First-principles data

[PBEsol on HSE06 geometries] m-hafnium(IV) oxide, defect pair of a lanthanum-for-hafnium substitution and a niobium-for-hafnium substitution, charge +1, spin 1/2, about C1 symmetry, nucleus: O with 1 O at 2.09 Å and 4 Hf at 2.20 to 2.50 Å, with the most spin: isotropic ¹⁷O hyperfine coupling a = -52.0 MHz, axial ¹⁷O hyperfine coupling b (A∥ = a + 2b) = -64.5 MHz, quadrupole coupling eQVzz/h of ¹⁷O = -5.76 MHz, net spin on the atom (in its Voronoi cell) = 0.409 electrons